1. ordered Ta0.5Nb0.5P [Pc], Pc order with 75% unlike pairs: PET-OMat-S (machine-learned potential) energy difference ΔE with respect to the Pc arrangement having 38% dissimilar-atom pairs 0.914 meV per atom